DFT results

| formula | space group | functional | result |
|---|---|---|---|
| FeBiO | R-3m | GAM | electronic DOS in a window of about ±0.2 eV centered on the Fermi energy 0.609 states/eV per atom; maximum atom-resolved spin moment 3.633 Bohr magnetons |
| TaCoNi2 | Pmmn | SevenNet-l3i5 (machine-learned potential) | lowest ω_opt(Γ) (< 0 if imaginary) 88.97 cm-1 |
| Hf3AuCu2Zn3 | P-62m | optB88-vdW | electronic DOS in a window of about ±0.2 eV centered on the Fermi energy 0.664 states/eV per atom |
| UCo2Ni2In | Pm | r2SCAN+rVV10 | cell volume per atom 13.6 A^3/atom |